Computed values

Formula & Space group & Theory & Remark & Energy relative to the composition-weighted average of Bi6WO12 and Sb6WO12 in their R-3 forms [meV/atom] \\
\hline
BiSb5WO12 & P1 & HSE06 & doubtful: it includes the strain energy of another functional's geometry & -0.288 \\